At the rSCAN level, Pd<sub>3</sub>Bi<sub>2</sub>AlBr<sub>2</sub> (I-4m2) shows a calculated electronic band gap of 0.0 eV.